Relaxed structures from a DFT study of interstitial C near the interface of SiO2 on the polar faces of 4H-SiC (model 3)

They can include metastable forms and reference structures, such as a clean host or a free molecule. Learned potentials proposed many of the starting structures, and made any amorphous part.

A periodic cell (C183H16O124Si238, charge -2), relaxed in HSE06:
561
Lattice="10.6704 11.089 0 -11.524 11.089 0 -0.2774 0.1456 26.3739" pbc="T T T"
C 4.114 4.504 0.625
C 3.276 7.491 0.597
C 3.688 15.588 0.618
C 2.849 18.577 0.592
C -0.967 3.019 0.741
C -5.588 9.653 0.685
C 5.512 9.652 0.692
C -3.487 11.886 0.677
C 7.608 11.886 0.682
C -6.498 12.62 0.712
C 4.601 12.619 0.713
C -1.395 14.107 0.74
C -4.398 14.857 0.686
C 6.704 14.86 0.682
C 0.038 0.059 0.758
C 1.956 2.189 0.76
C 1.154 5.227 0.76
C -1.801 5.973 0.796
C -4.786 6.715 0.77
C 6.312 6.715 0.775
C 0.336 8.177 0.804
C -2.582 8.985 0.82
C 8.515 8.984 0.824
C -8.686 10.417 0.842
C 2.415 10.417 0.849
C -0.387 11.147 0.763
C 1.529 13.276 0.761
C 0.726 16.314 0.756
C -2.23 17.061 0.799
C -0.093 19.266 0.801
Si 3.286 13.844 1.25
Si -1.324 1.27 1.288
Si -2.251 4.249 1.327
Si 2.864 5.748 1.282
Si -6.088 7.948 1.305
Si 5.012 7.946 1.313
Si -6.909 10.889 1.291
Si 4.19 10.889 1.297
Si -1.751 12.358 1.287
Si -4.789 13.119 1.319
Si 6.309 13.122 1.319
Si -7.812 13.846 1.25
Si 0.298 14.591 1.349
Si -2.681 15.336 1.327
Si -5.681 16.076 1.317
Si 5.416 16.076 1.311
Si 2.437 16.835 1.275
Si 0.726 3.503 1.352
Si -0.107 6.461 1.379
Si -3.069 7.21 1.354
Si 2.031 8.664 1.385
Si -0.867 9.45 1.419
Si -3.921 10.19 1.37
Si 7.178 10.189 1.376
Si -0.533 17.549 1.377
Si -3.495 18.298 1.358
Si 1.605 19.751 1.379
Si -1.293 20.54 1.417
Si -9.899 11.638 1.632
Si 1.199 11.638 1.636
C 0.746 3.502 3.24
C -2.244 4.24 3.22
C 2.883 5.735 3.189
C -3.081 7.218 3.236
C -6.089 7.945 3.201
C 5.008 7.945 3.207
C -3.93 10.165 3.242
C 7.168 10.165 3.246
C -6.929 10.891 3.204
C 4.169 10.89 3.208
C -1.795 12.368 3.207
C 9.303 12.368 3.208
C -4.798 13.113 3.205
C 6.301 13.114 3.205
C -7.804 13.853 3.174
C 3.294 13.852 3.173
C 0.319 14.59 3.238
C -2.672 15.328 3.22
C -5.668 16.072 3.204
C 5.43 16.071 3.199
C 2.456 16.822 3.184
C -3.508 18.307 3.24
C -0.099 6.462 3.26
C 2.04 8.668 3.269
C -0.92 9.429 3.292
C -0.526 17.551 3.258
C 1.613 19.757 3.264
C -1.346 20.518 3.292
C -9.91 11.635 3.421
C 1.188 11.635 3.424
Si 2.457 4.004 3.834
Si -3.524 5.477 3.837
Si 4.582 6.218 3.837
Si -4.375 8.434 3.847
Si -5.223 11.388 3.846
Si 5.875 11.389 3.849
Si -3.087 13.599 3.838
Si 8.011 13.6 3.839
Si -6.089 14.345 3.823
Si 5.008 14.346 3.82
Si 2.03 15.092 3.831
Si -3.951 16.565 3.841
Si 4.156 17.307 3.831
Si 0.31 1.795 3.91
Si -0.534 4.738 3.864
Si 1.609 6.945 3.877
Si -1.373 7.698 3.882
Si 6.722 8.434 3.852
Si -7.355 9.171 3.862
Si 3.742 9.171 3.867
Si 0.768 9.887 3.949
Si -2.219 10.654 3.875
Si 8.879 10.655 3.877
Si -8.18 12.138 3.891
Si 2.918 12.138 3.891
Si -0.117 12.884 3.91
Si -0.962 15.826 3.861
Si 1.182 18.034 3.871
Si -1.799 18.787 3.882
Si 0.342 20.977 3.947
C 2.46 3.998 5.737
C -3.521 5.473 5.733
C 4.584 6.214 5.733
C -4.377 8.425 5.74
C 6.719 8.425 5.745
C -5.224 11.379 5.74
C 5.873 11.38 5.742
C -3.09 13.598 5.736
C 8.009 13.598 5.736
C -6.084 14.341 5.722
C 5.014 14.341 5.72
C 2.034 15.085 5.733
C -3.949 16.561 5.735
C 4.158 17.302 5.727
C 0.319 1.785 5.789
C -0.526 4.737 5.757
C 1.61 6.948 5.768
C -1.378 7.692 5.771
C -7.359 9.17 5.756
C 3.739 9.17 5.76
C 0.76 9.898 5.821
C -2.23 10.644 5.766
C 8.868 10.645 5.767
C -8.196 12.131 5.775
C 2.902 12.13 5.775
C -0.109 12.874 5.788
C -0.954 15.825 5.754
C 1.183 18.037 5.762
C -1.806 18.781 5.771
C 0.333 20.987 5.819
Si -4.803 13.107 6.349
Si 6.297 13.107 6.349
Si -5.661 16.069 6.35
Si 5.438 16.07 6.345
Si 0.757 3.511 6.388
Si -2.234 4.24 6.356
Si 2.886 5.717 6.379
Si -0.096 6.462 6.39
Si -3.09 7.197 6.365
Si -6.083 7.933 6.367
Si 5.013 7.932 6.373
Si 2.04 8.666 6.412
Si -0.955 9.412 6.412
Si -3.942 10.145 6.368
Si 7.156 10.146 6.371
Si -6.926 10.89 6.382
Si 4.172 10.89 6.384
Si -9.914 11.64 6.405
Si 1.183 11.639 6.404
Si -1.813 12.37 6.383
Si 9.285 12.371 6.384
Si -7.785 13.859 6.371
Si 3.314 13.859 6.368
Si 0.33 14.6 6.383
Si -2.663 15.329 6.355
Si 2.46 16.806 6.371
Si -0.523 17.551 6.386
Si -3.518 18.286 6.367
Si 1.614 19.755 6.407
Si -1.381 20.501 6.411
C -2.225 4.245 8.236
C -3.083 7.2 8.247
C -4.806 13.104 8.23
C 6.295 13.103 8.231
C 3.307 13.857 8.248
C -2.654 15.333 8.235
C -5.664 16.07 8.236
C 5.436 16.07 8.23
C -3.512 18.287 8.249
C 0.762 3.511 8.275
C 2.882 5.721 8.268
C -0.089 6.472 8.279
C -6.086 7.929 8.253
C 5.009 7.929 8.26
C 2.036 8.671 8.299
C -0.952 9.417 8.301
C -3.94 10.136 8.254
C 7.157 10.137 8.257
C -6.934 10.888 8.262
C 4.163 10.887 8.264
C -9.92 11.64 8.297
C 1.178 11.64 8.297
C -1.809 12.365 8.257
C 9.29 12.367 8.258
C -7.793 13.858 8.252
C 0.334 14.599 8.271
C 2.456 16.808 8.259
C -0.517 17.56 8.274
C 1.609 19.759 8.293
C -1.38 20.505 8.299
Si -3.94 3.749 8.83
Si -4.37 14.838 8.832
Si 2.039 2.28 8.924
Si -0.949 3 8.877
Si 4.15 4.484 8.893
Si 1.181 5.235 8.918
Si -1.797 5.976 8.878
Si -4.788 6.708 8.861
Si 6.307 6.707 8.866
Si 3.306 7.434 8.925
Si 0.33 8.193 8.945
Si -2.654 8.912 8.918
Si -5.652 9.653 8.879
Si 5.445 9.653 8.884
Si -8.639 10.398 8.913
Si 2.458 10.398 8.916
Si -0.536 11.144 8.928
Si 10.561 11.143 8.93
Si -3.517 11.867 8.859
Si 7.585 11.867 8.863
Si -6.524 12.623 8.873
Si 4.578 12.621 8.869
Si 1.614 13.368 8.916
Si -1.378 14.089 8.87
Si 3.727 15.574 8.882
Si 0.754 16.325 8.907
Si -2.225 17.064 8.877
Si 2.882 18.521 8.913
Si -0.098 19.28 8.94
Si -3.081 20 8.917
C -3.935 3.751 10.69
C -4.777 6.71 10.735
C -3.524 11.855 10.727
C 7.582 11.856 10.734
C 4.568 12.62 10.749
C -1.377 14.078 10.746
C -4.365 14.84 10.692
C -5.209 17.798 10.741
C -0.948 2.99 10.753
C 4.14 4.484 10.784
C 1.175 5.238 10.814
C -1.778 5.982 10.76
C 3.296 7.43 10.831
C -2.642 8.903 10.828
C -5.655 9.645 10.759
C 5.443 9.646 10.766
C -8.643 10.4 10.8
C 2.455 10.404 10.807
C 10.552 11.149 10.835
C -0.543 11.153 10.835
C -6.536 12.623 10.754
C -9.482 13.374 10.829
C 1.619 13.376 10.821
C 3.719 15.573 10.771
C 0.749 16.327 10.803
C -2.207 17.068 10.758
C 2.875 18.513 10.814
C -3.071 19.987 10.825
C 0.336 8.211 10.861
C -0.092 19.294 10.854
Si -2.216 4.244 11.302
Si -5.222 4.982 11.293
Si -4.808 13.107 11.275
Si 6.297 13.107 11.274
Si -2.647 15.332 11.301
Si -5.656 16.069 11.303
Si 0.737 3.51 11.426
Si -3.074 7.156 11.43
Si -6.073 7.913 11.377
Si 5.021 7.913 11.387
Si -3.946 10.135 11.38
Si 7.157 10.135 11.382
Si -6.928 10.888 11.383
Si 4.172 10.888 11.385
Si -9.922 11.642 11.435
Si 1.178 11.647 11.431
Si -1.861 12.38 11.42
Si 9.248 12.382 11.438
Si 0.31 14.603 11.403
Si -3.504 18.243 11.429
Si 2.869 5.698 11.484
Si -0.086 6.479 11.458
Si -9.043 8.687 11.472
Si 2.049 8.696 11.49
Si -0.95 9.438 11.511
Si -7.773 13.866 11.484
Si 3.335 13.866 11.461
Si 2.446 16.787 11.464
Si -0.514 17.564 11.456
Si -1.379 20.522 11.506
C -2.192 4.256 13.119
C -5.241 4.986 13.104
C -4.814 13.087 13.08
C 6.291 13.085 13.08
C -2.621 15.343 13.119
C -5.675 16.073 13.115
C -6.067 7.876 13.245
C 0.7 3.519 13.303
C 5.028 7.879 13.258
C -3.959 10.11 13.252
C 7.143 10.108 13.253
C -6.908 10.881 13.258
C 4.191 10.883 13.266
C -9.923 11.662 13.303
C 1.179 11.682 13.311
C -1.918 12.394 13.342
C 0.279 14.609 13.28
C 2.859 5.678 13.437
C -0.061 6.498 13.367
C -3.071 7.107 13.352
C -9.007 8.704 13.386
C 2.082 8.727 13.423
C 9.193 12.396 13.37
C 3.37 13.872 13.436
C 2.438 16.76 13.418
C -0.49 17.575 13.371
C -3.5 18.191 13.35
C -0.945 9.468 13.47
C -7.744 13.87 13.469
C -1.375 20.543 13.455
Si -2.813 2.657 13.849
Si 6.742 8.35 13.829
Si -4.359 8.351 13.831
Si -5.207 11.422 13.759
Si 5.9 11.421 13.759
Si -0.191 12.887 13.826
Si -3.25 13.746 13.844
Si 4.206 17.226 13.846
Si 0.26 1.791 13.868
Si -0.589 4.774 13.883
Si -3.561 5.265 13.864
Si 4.625 6.136 13.858
Si -7.242 9.158 13.939
Si -8.181 12.098 13.917
Si 2.935 12.115 13.904
Si -5.886 14.385 13.884
Si 5.225 14.391 13.871
Si -1.016 15.851 13.877
Si -3.994 16.349 13.867
Si 1.648 6.999 14.031
Si -1.384 7.688 14
Si 3.858 9.161 13.955
Si -10.282 9.962 14.032
Si -2.327 10.667 13.991
Si 8.782 10.663 13.994
Si 1.961 15.003 14.024
Si 1.227 18.082 14.021
Si -1.812 18.771 13.997
Si 2.363 3.92 14.086
Si 0.807 9.998 14.058
C -3.938 3.731 15.084
C -4.365 14.816 15.089
O 6.016 11.64 15.373
O -5.08 11.651 15.372
O -0.337 12.955 15.437
O 0.193 1.824 15.479
O -0.952 4.937 15.491
O 4.85 5.932 15.469
H -1.402 7.672 15.481
O 6.713 8.249 15.454
O -4.393 8.257 15.453
O -8.148 11.868 15.517
O 2.994 11.94 15.527
O -1.328 15.916 15.506
O 4.424 17.017 15.454
H -1.832 18.741 15.479
O -6.863 9.127 15.563
O 4.236 9.138 15.585
O -2.648 10.696 15.623
O 8.45 10.677 15.626
O 1.989 3.692 15.705
O 1.755 7.214 15.668
O -10.045 10.09 15.655
O 1.017 10.255 15.703
O 1.619 14.721 15.654
O 1.356 18.272 15.652
H -3.936 3.729 16.168
H -4.36 14.811 16.173
Si -4.001 11.109 16.444
Si 7.104 11.104 16.441
Si -5.553 8.745 16.476
Si 5.559 8.736 16.478
Si 0.58 13.742 16.5
Si 0.984 2.655 16.644
Si -9.12 11.111 16.592
Si 1.971 11.269 16.581
Si -0.646 4.963 17.078
Si 4.703 6.039 17.066
Si -1.011 15.975 17.091
Si 4.282 17.134 17.051
Si 1.848 6.772 17.223
Si 1.436 17.859 17.219
O -4.799 9.947 17.258
O 6.301 9.945 17.262
O 1.273 12.545 17.319
O 7.447 12.304 17.446
O -0.166 3.486 17.464
O 0.575 5.89 17.5
O 3.168 5.905 17.485
O -5.869 7.521 17.479
O 5.228 7.522 17.489
O -3.642 12.288 17.468
O -0.433 14.515 17.491
O 0.177 16.944 17.465
O 2.752 16.973 17.472
C -9.908 12.386 17.602
O -8.278 10.417 17.786
O 2.728 10.559 17.804
O -6.044 15.933 17.798
O 5.078 15.938 17.77
O -1.808 5.633 18.001
O -2.184 16.586 18.028
O 1.82 7.875 18.41
O 1.379 18.932 18.407
O -9.705 12.182 18.893
Si 7.177 12.776 18.944
Si -3.928 12.762 18.966
O -4.475 14.282 19.001
O 6.632 14.297 19.014
Si -5.801 15.187 19.213
Si 5.324 15.234 19.2
Si -1.505 6.371 19.436
O -0.58 7.722 19.441
Si 2.609 10.568 19.417
Si -8.666 10.749 19.384
Si -1.883 17.372 19.447
O -0.992 18.726 19.435
Si 0.93 8.255 19.72
O -5.001 11.816 19.721
O 6.093 11.809 19.677
O -7.048 14.275 19.682
O 4.076 14.309 19.662
Si 0.506 19.346 19.721
O -10.008 9.849 19.842
O 1.193 9.863 19.841
O -2.514 12.668 19.76
O 8.574 12.669 19.75
O -7.451 9.568 19.89
O 3.861 9.654 19.906
O -2.942 6.825 19.992
O 2.673 12.065 20.048
O -3.341 17.8 19.983
O -5.087 5.304 20.288
O -5.524 16.334 20.317
O -0.746 5.256 20.351
O -1.142 16.26 20.382
O 5.888 7.895 20.498
O -5.265 7.97 20.512
O -8.055 11.862 20.487
Si -4.355 6.671 20.76
Si 3.443 13.303 20.77
Si -4.738 17.666 20.761
Si -7.537 13.307 20.914
Si -6.452 9.015 20.982
Si 4.801 8.968 21.027
O 1.388 7.654 21.166
O 0.933 18.713 21.172
Si -5.233 11.745 21.339
Si 5.87 11.723 21.289
Si -2.414 12.71 21.366
Si 8.659 12.769 21.352
O 5.612 10.189 21.734
O -5.675 10.251 21.738
O 4.614 12.652 21.683
O -1.61 3.17 21.761
Si -0.742 4.521 21.786
O -6.221 12.937 21.806
O -8.532 14.175 21.849
O -2.074 14.212 21.805
O 2.504 14.153 21.765
Si -1.181 15.548 21.825
O 3.832 8.181 22.041
O -1.311 11.719 22.003
O 9.7 11.731 22.002
O -3.806 12.168 21.99
O 7.199 12.359 21.956
O 2.837 5.74 22.102
O -7.281 8.135 22.069
O 2.361 16.798 22.106
O -3.992 6.443 22.331
Si 2.499 7.312 22.296
O -4.403 17.502 22.34
Si 2.045 18.384 22.295
O 0.718 4.222 22.38
O 0.267 15.228 22.438
Si 2.312 4.304 22.635
Si 1.864 15.357 22.629
O -1.499 5.504 22.799
O -1.923 16.557 22.823
O -2.316 9.633 23.276
O 8.772 9.634 23.278
Si -2.88 6.012 23.407
Si -3.297 17.085 23.427
Si -1.568 11.058 23.45
Si 9.512 11.064 23.45
O 2.054 7.616 23.862
O 1.602 18.681 23.873
O -0.108 11.029 24.14
O -11.218 11.055 24.128
O 2.656 4.263 24.237
O 2.261 15.287 24.216
O -2.428 7.277 24.288
O -2.844 18.365 24.284
Si -3.015 8.745 24.432
Si -3.439 19.829 24.435
O -3.426 4.964 24.481
O -4.619 8.648 24.542
O 6.479 8.643 24.545
O -2.478 11.91 24.473
O 8.599 11.909 24.471
O -3.866 16.063 24.511
O -6.297 15.154 24.645
O 4.813 15.159 24.637
O -7.117 9.104 24.705
O 3.987 9.112 24.703
O -5.132 11.124 24.689
O 5.959 11.123 24.691
O -4.332 13.543 24.671
O 6.753 13.54 24.675
O 4.106 6.407 24.784
O 3.663 17.48 24.777
Si 3.899 4.827 25.133
Si -7.914 7.725 25.052
Si 3.194 7.734 25.063
Si 3.474 15.902 25.122
Si -5.701 9.688 25.203
Si 5.403 9.686 25.215
Si -3.914 12.093 25.195
Si 7.173 12.094 25.204
Si -4.798 14.964 25.209
Si 6.309 14.972 25.204
Si -10.698 11.495 25.58
Si 0.402 11.487 25.588
O 1.366 1.976 25.734
O 0.941 13.058 25.735
O -2.524 9.41 25.812
O 8.57 9.408 25.815
O -9.351 10.565 25.808
O 1.752 10.56 25.815
H -1.207 3.186 26.018
H 0.826 5.363 26.036
H -5.044 6.861 26.05
H -6.77 12.749 25.988
H 4.328 12.746 25.989
H -1.637 14.273 26.017
H 0.395 16.452 26.033
H -2.048 6.139 26.081
H 6.055 6.859 26.056
H 0.057 8.335 26.082
H -2.478 17.229 26.083
H -0.371 19.423 26.079
